InScY (P3m1, #156), 2/2 superlattice by DFT (PBE) → density 5.337 g/cm³, mean distance to the nearest neighbour 3.072 Å, lattice constant a 5.223 Å, lattice constant c 6.550 Å, mean distance from Sc to its 11 nearest neighbours 3.324 Å, mean distance from Y to its 11 nearest neighbours 3.355 Å
MoSTe (R3m, #160) by r²SCAN+rVV10 → mean electron effective mass 0.56 electron masses
WSeTe, two-dimensional structure, double layer, interlayer rotation 180°, Se at the Te top site by rev-vdW-DF2 → lattice constant a 3.415 Å, mean distance to the nearest neighbour 2.615 Å, height between the outermost atoms 10.95 Å, spacing of the two layers' centres 7.436 Å
Sn2Cu2CeLa (P-6m2, #187), 2/2 superlattice by DFT (PBE) (remark: doubtful: the average over energy may be far from the value at the Fermi level itself, and can even change the other way) → density of states within about 0.4 eV of the Fermi level 1.254 states/eV per atom, spin polarisation near the Fermi level 47.36 %
Ga2In2P2SbAs (Pmm2, #25), 1/1 superlattice by DFT (PBE) → bulk modulus 55 GPa
anatase TiO2 (I4_1/amd, #141) by B3LYP → calculated band gap 3.85 eV [lab value: band gap = 3.2 eV (anatase, bulk value)]
ordered EuSe0.5Te0.5 (P4/mmm, #123) by r²SCAN+rVV10 → net magnetic moment 3.49 μB per atom
Ni2PdFe (P4/mmm, #123) by r2SCAN meta-GGA → density of states within about 0.4 eV of the Fermi level 0.568 states/eV per atom, spin polarisation near the Fermi level -53.82 %, largest spin moment on one atom 3.451 μB